Q: What does PBEsol (partly with r2SCAN force constants) + T-matrix and Boltzmann transport give for a Mn substitutional in C (carbon) in Fd-3m (q = +1, S = 2/2, without phonon–carrier scattering, n_def = 1×10²⁰ cm⁻³) (remark: the same calculation in r2SCAN missed its lab check on dopants that give free carriers; leaves out scattering by the defect's spin or reorientation; from a small supercell, whose images affect the defect strongly)?
A: The lattice thermal conductivity κL at 200 K is 930 W/m·K, the lattice thermal conductivity κL at 400 K is 497 W/m·K and the lattice thermal conductivity κL at 600 K is 424 W/m·K.

Q: What does PBEsol (partly with r2SCAN force constants) + T-matrix and Boltzmann transport give for an As atom occupying a Ge lattice site (As(Ge)) in rutile germanium(IV) oxide in #136 (charge state +1, free-carrier scattering neglected, defect concentration 1 × 10²⁰ cm⁻³, directionally averaged) (remark: the same calculation in r2SCAN missed its lab check on dopants that give free carriers; the defect's scattering is probably a little low; the change in the bonds probably reaches beyond the atoms calculated)?
A: The lattice thermal conductivity κL at 200 K is 74.5 W/m·K, the lattice thermal conductivity κL at 400 K is 30.5 W/m·K and the lattice thermal conductivity κL at 600 K is 19.2 W/m·K.

Task: estimate the HSE06 (partly with r2SCAN force constants) + T-matrix and Boltzmann transport result for a Cu atom occupying an In lattice site (Cu(In)) in bixbyite diindium trioxide (In site with S6 symmetry, neutral charge state, 2 unpaired electrons, defect concentration 1×10²⁰ cm⁻³) (remark: the same calculation in r2SCAN missed its lab check; leaves out scattering by the defect's spin or reorientation).
Answer: lattice thermal conductivity κL at 200 K 20.6 W/m·K, lattice thermal conductivity κL at 400 K 9.00 W/m·K and lattice thermal conductivity κL at 600 K 6.07 W/m·K

Q: What does PBEsol (partly with r2SCAN force constants) + T-matrix and Boltzmann transport give for a F atom occupying a P lattice site (F(P)) in zinc-blende boron monophosphide in #216 (charge state 0, optimized geometry with off-center F, 1E20 defects/cc) (remark: the same calculation in r2SCAN missed its lab check; from a small supercell, whose images affect the defect strongly)?
A: The lattice thermal conductivity κL at 200 K is 220 W/m·K, the lattice thermal conductivity κL at 400 K is 106 W/m·K and the lattice thermal conductivity κL at 600 K is 78.0 W/m·K.

Q: What does HSE06 (partly with r2SCAN force constants) + T-matrix and Boltzmann transport give for a Ge atom occupying an Al lattice site (Ge(Al)) in corundum (aluminum(III) oxide) (charge state -3, off-center Ge, free-carrier scattering neglected, defect concentration 1×10²⁰ cm⁻³, directionally averaged) (remark: the same calculation in r2SCAN missed its lab check on dopants that give free carriers; the defect's scattering is probably a little low; may not be converged in the phonon mesh)?
A: The lattice thermal conductivity κL at 200 K is 32.1 W/m·K, the lattice thermal conductivity κL at 400 K is 17.1 W/m·K and the lattice thermal conductivity κL at 600 K is 12.4 W/m·K.

Q: What does PBEsol (partly with r2SCAN force constants) + T-matrix and Boltzmann transport give for a Ni interstitial (Ni(i)) in boron nitride in #216 (q = +2, S = 2/2, without phonon–carrier scattering, n_def = 1×10²⁰ cm⁻³) (remark: the same calculation in r2SCAN missed its lab check on dopants that give free carriers; the defect's scattering is probably a little low; leaves out scattering by the defect's spin or reorientation; rough, as a distortion around the defect is nearly unstable)?
A: The lattice thermal conductivity κL at 200 K is 379 W/m·K, the lattice thermal conductivity κL at 400 K is 227 W/m·K and the lattice thermal conductivity κL at 600 K is 202 W/m·K.

Task: estimate the HSE06 (partly with r2SCAN force constants) + T-matrix and Boltzmann transport result for a C atom occupying a Si lattice site (C(Si)) in beta-trisilicon tetranitride (charge state -2, off-center C, free-carrier scattering neglected, defect concentration 1×10²⁰ cm⁻³, directionally averaged) (remark: the same calculation in r2SCAN missed its lab check on dopants that give free carriers; the defect's scattering is probably a little low; this method makes the pure crystal's conductivity far too high).
Answer: lattice thermal conductivity κL at 200 K 171 W/m·K, lattice thermal conductivity κL at 400 K 85.3 W/m·K and lattice thermal conductivity κL at 600 K 58.4 W/m·K

Q: What does r2SCAN + T-matrix and Boltzmann transport give for a Be atom occupying a C lattice site (Be(C)) in 4H-carborundum (4H, C(k) site, q = +4, off-center Be (vacancy-interstitial-like), no phonon-carrier scattering, n_def = 1×10²⁰ cm⁻³, orientational average) (remark: this method missed its lab check on dopants that give free carriers; the defect's scattering is probably a little low)?
A: The lattice thermal conductivity κL at 200 K is 341 W/m·K, the lattice thermal conductivity κL at 400 K is 136 W/m·K and the lattice thermal conductivity κL at 600 K is 91.8 W/m·K.